Mg<sub>3</sub>ZnS<sub>2</sub>SeTe [Pm]; vdW-DF3-opt1; E<sub>f</sub> -1.17 eV per atom
Hf4VS6Se4 [P3m1]; r²SCAN+D3(BJ)-ATM; E<sub>f</sub> -1.57 eV per atom